Calculated properties

Calculations on t-phase ZrO$_{2}$ (P42/nmc) doped with 6.25% Nb (cation-site basis) and 3.12% N (anion-site basis) (relaxed lattice parameters and positions (zero stress), one Zr$_{30}$Nb$_{2}$O$_{62}$N$_{2}$ SQS, no configurational averaging) with DFT (LDA) (remark: the same calculation in r2SCAN+rVV10 missed its lab check) yield an energy relative to the polar Pca21 phase of 10.8 meV per formula unit.